Zn2CdS3 [P3m1, trigonal] by PBEsol (remark: without LO-TO splitting) -> highest zone-center phonon 338 cm⁻¹
SrTeSe2 [P4mm, tetragonal] by PBEsol (remark: without LO-TO splitting) -> highest zone-center phonon 142 cm⁻¹
PtMn3Nb2 [P63/mmc, hexagonal] by PET-OMat-S (machine-learned potential) (remark: without LO-TO splitting) -> highest zone-center phonon 317 cm⁻¹
Ni3Fe4Co2 [C2/m, monoclinic] by PET-OMat-S (machine-learned potential) (remark: without LO-TO splitting) -> highest zone-center phonon 264 cm⁻¹
Al3PtTi2 [R-3m, rhombohedral] by HSE06 (remark: without LO-TO splitting) -> highest zone-center phonon 544 cm⁻¹
Ni3Fe2Co2 [Cm, monoclinic] by SevenNet-l3i5 (machine-learned potential) (remark: without LO-TO splitting) -> highest zone-center phonon 262 cm⁻¹
Al2In5P5As2 [Imm2, orthorhombic] by SevenNet-0+D3(BJ) (machine-learned potential) (remark: without LO-TO splitting) -> highest zone-center phonon 390 cm⁻¹
L12 TiAl3 [Pm-3m] by r2SCAN (remark: without LO-TO splitting) -> highest zone-center phonon 362 cm⁻¹
Au5Cr3 [Cmmm, orthorhombic] by PET-OMat-S (machine-learned potential) (remark: not the ground state; without LO-TO splitting) -> highest zone-center phonon 215 cm⁻¹
Fe6CoW [Fmmm, orthorhombic] by PET-OMat-S (machine-learned potential) (remark: without LO-TO splitting) -> highest zone-center phonon 247 cm⁻¹
Ru6CoSi7 [P4/mmm] by MACE-MPA-0 (machine-learned potential) (remark: without LO-TO splitting) -> highest zone-center phonon 413 cm⁻¹
CdMgSeTe [P3m1, trigonal] by PBEsol (remark: without LO-TO splitting) -> highest zone-center phonon 286 cm⁻¹
Ga5FeLu [P4/mmm, tetragonal] by PBEsol (remark: without LO-TO splitting) -> highest zone-center phonon 284 cm⁻¹
CoZrHfSi2 [I-4m2, tetragonal] by MACE-MPA-0 (machine-learned potential) (remark: without LO-TO splitting) -> highest zone-center phonon 510 cm⁻¹
Hf3Nb [Cmcm] by PET-OMat-S (machine-learned potential) (remark: without LO-TO splitting) -> highest zone-center phonon 164 cm⁻¹
Mo2ZrS8 [P-3m1, trigonal] by rev-vdW-DF2 (remark: without LO-TO splitting) -> highest zone-center phonon 521 cm⁻¹
Sn2CaSrO6 [P4/mmm, tetragonal] by rigid-ion Morse (force field) (remark: without LO-TO splitting) -> highest zone-center phonon 836 cm⁻¹
C14H10N2 [P21/c, monoclinic], at 2 GPa by r2SCAN+D3(BJ) (remark: doubtful: the cell may not be fully relaxed; without LO-TO splitting) -> highest zone-center phonon 3570 cm⁻¹
Hg2BaP2 [P-3m1, trigonal] by PBEsol (remark: without LO-TO splitting) -> highest zone-center phonon 225 cm⁻¹
SnS2O6 [P-3m1, trigonal] by SevenNet-l3i5+D3(BJ) (machine-learned potential) (remark: without LO-TO splitting) -> highest zone-center phonon 1029 cm⁻¹
Au2SrGeTe4 [I222, orthorhombic] by SevenNet-l3i5 (machine-learned potential) (remark: doubtful: it relaxed to a cell whose proportions differ from the given one's by over 8%; without LO-TO splitting) -> highest zone-center phonon 186 cm⁻¹
TiCoFe4 [F-43m] by PET-OMat-S (machine-learned potential) (remark: without LO-TO splitting) -> highest zone-center phonon 425 cm⁻¹
full-Heusler AlFe2V, (001) plane strained biaxially by +0.5% by PET-OMat-S (machine-learned potential) (remark: without LO-TO splitting) -> highest zone-center phonon 376 cm⁻¹
tetragonal PtS, (001) plane strained biaxially by -0.75% by WC (remark: without LO-TO splitting) -> highest zone-center phonon 473 cm⁻¹
GeC [P3m1, trigonal] by PBEsol (remark: without LO-TO splitting) -> highest zone-center phonon 783 cm⁻¹
HgGeH6 [Fm-3m, cubic] by WC (remark: without LO-TO splitting) -> highest zone-center phonon 1476 cm⁻¹
LuTaO4 [I41/a] by PET-OMat-S (machine-learned potential) (remark: without LO-TO splitting) -> highest zone-center phonon 790 cm⁻¹
AlCu3CdMg [P63mc, hexagonal] by PBEsol (remark: without LO-TO splitting) -> highest zone-center phonon 385 cm⁻¹
MgTiPt4Ga2 [Amm2] by MACE-MPA-0 (machine-learned potential) (remark: without LO-TO splitting) -> highest zone-center phonon 262 cm⁻¹
AlB2-type VB2 [P6/mmm, hexagonal], (0001) plane strained biaxially by -0.8% by PET-OMat-S (machine-learned potential) (remark: without LO-TO splitting) -> highest zone-center phonon 942 cm⁻¹
Ta3W3Mo2 [Immm] by PBEsol (remark: without LO-TO splitting) -> highest zone-center phonon 242 cm⁻¹
In2CuSnNi2 [P-6m2, hexagonal] by PET-OMat-S (machine-learned potential) (remark: without LO-TO splitting) -> highest zone-center phonon 209 cm⁻¹